DFT results

DFT-r2SCAN predicts that Pt at the Cu(111)/TaN(0001) coincidence interface with Ta-terminated WC-type TaN (most stable site, one solute atom per 0.66 nm², matched at 4:3 surface cells, rotated by 30°, TaN strained by -0.6% and -0.6%) (remark: an idealized interface, with no sites tried inside the TaN) has a d_min(Pt-Cu) at the Pt solute of 2.44 Å, a d_min(Pt-Ta) at the Pt solute of 2.54 Å, a Bader charge of the Pt solute of -1.06 e, an atomic magnetic moment of the Pt solute, Hirshfeld partitioning of 0.00 μB and a Voronoi volume of the Pt solute of 13.4 Å3.